DFT results

* monoclinic V₃CaO₈ (P2₁/m): r2SCAN+U volumetric mass density 3.57 g cm⁻³, decomposition energy ΔE_d (compound minus competing phases) 56 meV atom⁻¹
* orthorhombic Zr₂HfN (Immm): DFT-r2SCAN volumetric mass density 8.60 g cm⁻³, decomposition energy ΔE_d (compound minus competing phases) 30 meV atom⁻¹, cohesive energy 6.66 eV per atom, D(E_F) 0.46 per eV per atom
* monoclinic ordered AgInTe₀.₅S₁.₅ (C2): r2SCAN+rVV10 volumetric mass density 5.29 g cm⁻³, decomposition energy ΔE_d (compound minus competing phases) 41 meV atom⁻¹, cohesive energy 3.38 eV per atom
* monoclinic SnPdAs (P2₁/c): r2SCAN+rVV10 volumetric mass density 8.22 g cm⁻³, decomposition energy ΔE_d (compound minus competing phases) 13 meV atom⁻¹, cohesive energy 4.02 eV per atom, D(E_F) 0.16 per eV per atom
* orthorhombic Mg₃TeSe₂ (Cmc2₁): r2SCAN+rVV10 volumetric mass density 3.51 g cm⁻³, decomposition energy ΔE_d (compound minus competing phases) 20 meV atom⁻¹, cohesive energy 3.53 eV per atom
* orthorhombic Cu₄SmBa₂O₈ (Cmmm): DFT-r2SCAN volumetric mass density 6.56 g cm⁻³, decomposition energy ΔE_d (compound minus competing phases) -11 meV atom⁻¹, D(E_F) 0.15 per eV per atom
* tetragonal Cu₂SrO₂ (I4₁/amd): r2SCAN+rVV10 volumetric mass density 5.71 g cm⁻³, decomposition energy ΔE_d (compound minus competing phases) 41 meV atom⁻¹, cohesive energy 4.73 eV per atom [experiment: density 5.51 g/cm³ (single crystal, direct density measurement)]
* cubic In₇Ni₃ (Im-3m): DFT-r2SCAN volumetric mass density 8.39 g cm⁻³, decomposition energy ΔE_d (compound minus competing phases) -15 meV atom⁻¹, cohesive energy 3.26 eV per atom, D(E_F) 0.21 per eV per atom
* Rb3FeO3 (C2/m): DFT-r2SCAN volumetric mass density 4.27 g cm⁻³, decomposition energy ΔE_d (compound minus competing phases) 1 meV atom⁻¹, cohesive energy 3.77 eV per atom
* Al2SiTe (I-42d): DFT-r2SCAN volumetric mass density 3.29 g cm⁻³, decomposition energy ΔE_d (compound minus competing phases) 37 meV atom⁻¹, cohesive energy 3.73 eV per atom
* CuAu-type BiNa: r2SCAN+rVV10 volumetric mass density 6.97 g cm⁻³, decomposition energy ΔE_d (compound minus competing phases) -51 meV atom⁻¹, cohesive energy 2.23 eV per atom, D(E_F) 0.32 per eV per atom [experiment: density 6.65 g/cm³ (X-ray)]
* MnCo5Al4 (P4/mmm): DFT-r2SCAN volumetric mass density 6.67 g cm⁻³, decomposition energy ΔE_d (compound minus competing phases) 16 meV atom⁻¹, cohesive energy 4.57 eV per atom, D(E_F) 0.26 per eV per atom
* tetragonal Tl₄LiF₅ (I4/m): DFT-r2SCAN volumetric mass density 8.38 g cm⁻³, decomposition energy ΔE_d (compound minus competing phases) 11 meV atom⁻¹, cohesive energy 3.56 eV per atom
* hexagonal TlNiCe (P-62m): DFT-PBEsol volumetric mass density 10.87 g cm⁻³, D(E_F) 1.01 per eV per atom
* monoclinic VCr₂Te₄ (C2/m): r2SCAN+rVV10 volumetric mass density 6.43 g cm⁻³, decomposition energy ΔE_d (compound minus competing phases) 3 meV atom⁻¹, cohesive energy 3.71 eV per atom, D(E_F) 0.37 per eV per atom
* Na5GdMo4O16 (I41/a): r2SCAN+U volumetric mass density 4.08 g cm⁻³, decomposition energy ΔE_d (compound minus competing phases) 0 meV atom⁻¹
* AgSbS (Pnma): r2SCAN+rVV10 volumetric mass density 5.45 g cm⁻³, decomposition energy ΔE_d (compound minus competing phases) 72 meV atom⁻¹, cohesive energy 3.12 eV per atom
* La3SnSi (Cmmm): r2SCAN+rVV10 volumetric mass density 6.09 g cm⁻³, decomposition energy ΔE_d (compound minus competing phases) 52 meV atom⁻¹, cohesive energy 4.96 eV per atom, D(E_F) 0.73 per eV per atom
* trigonal Ti₄La₄BaO₁₅ (P3c1): DFT-r2SCAN volumetric mass density 6.14 g cm⁻³, decomposition energy ΔE_d (compound minus competing phases) 11 meV atom⁻¹, cohesive energy 6.89 eV per atom
* cubic FeBaO₃: r2SCAN+U volumetric mass density 6.44 g cm⁻³, decomposition energy ΔE_d (compound minus competing phases) 47 meV atom⁻¹, D(E_F) 0.17 per eV per atom [experiment: FeBaO3 (perovskite type): density 6.303 g/cm³ (X-ray cell volume)]
* tetragonal CuHfGe₂ (P4/nmm): DFT-r2SCAN volumetric mass density 9.96 g cm⁻³, decomposition energy ΔE_d (compound minus competing phases) -3 meV atom⁻¹, cohesive energy 4.92 eV per atom, D(E_F) 0.36 per eV per atom
* orthorhombic Ga₂Ta (Cmcm): DFT-r2SCAN volumetric mass density 11.08 g cm⁻³, decomposition energy ΔE_d (compound minus competing phases) 23 meV atom⁻¹, cohesive energy 4.78 eV per atom, D(E_F) 0.32 per eV per atom
* tetragonal CoCuSr₂N₂ (P4₂/mnm): DFT-r2SCAN volumetric mass density 5.26 g cm⁻³, decomposition energy ΔE_d (compound minus competing phases) 13 meV atom⁻¹, cohesive energy 4.19 eV per atom, D(E_F) 0.03 per eV per atom
* orthorhombic LiSr₄CuO₁₀C₂ (Amm2): r2SCAN+rVV10 volumetric mass density 4.43 g cm⁻³, decomposition energy ΔE_d (compound minus competing phases) 83 meV atom⁻¹, cohesive energy 5.51 eV per atom
* orthorhombic Ga₂Na₂GeS₆ (Fdd2): DFT-r2SCAN volumetric mass density 2.86 g cm⁻³, decomposition energy ΔE_d (compound minus competing phases) -28 meV atom⁻¹, cohesive energy 3.63 eV per atom [experiment: density 2.918 g/cm³ (orthorhombic, calculated from X-ray cell)]
* LaNi2AsN (Cmcm): DFT-r2SCAN volumetric mass density 7.87 g cm⁻³, decomposition energy ΔE_d (compound minus competing phases) -15 meV atom⁻¹, cohesive energy 5.01 eV per atom, D(E_F) 0.70 per eV per atom
* hexagonal Ni₆ErSi₄ (P-6m2): DFT-r2SCAN volumetric mass density 7.73 g cm⁻³, decomposition energy ΔE_d (compound minus competing phases) -2 meV atom⁻¹, D(E_F) 0.49 per eV per atom
* monoclinic CuHf₃Si₃ (C2/m): DFT-r2SCAN volumetric mass density 10.07 g cm⁻³, decomposition energy ΔE_d (compound minus competing phases) 9 meV atom⁻¹, cohesive energy 6.05 eV per atom, D(E_F) 0.33 per eV per atom
* Ba2LaCu2TaO8 (P4/mmm): DFT-r2SCAN volumetric mass density 7.41 g cm⁻³, decomposition energy ΔE_d (compound minus competing phases) -21 meV atom⁻¹, cohesive energy 5.97 eV per atom
* tetragonal Ta₂AlO₆ (P4₂/mnm): DFT-r2SCAN volumetric mass density 8.36 g cm⁻³, decomposition energy ΔE_d (compound minus competing phases) 34 meV atom⁻¹, cohesive energy 7.13 eV per atom
* Ti4AlBN2 (P63/mmc): DFT-r2SCAN volumetric mass density 4.51 g cm⁻³, decomposition energy ΔE_d (compound minus competing phases) 123 meV atom⁻¹, cohesive energy 6.01 eV per atom, D(E_F) 0.36 per eV per atom
* orthorhombic titanium(III) oxybromide (Pmmn): r2SCAN+D4 volumetric mass density 4.22 g cm⁻³ [experiment: density 4.22 g/cm³ (293 K, pycnometry)]